DFT results

monoclinic YScGe2O7 (C2, monoclinic) by DFT-r2SCAN => calculated energy gap 4.74 eV
HfZr2In (P4/mmm) by OFR2 (remark: doubtful) => average v_F 2.981 10⁵ m/s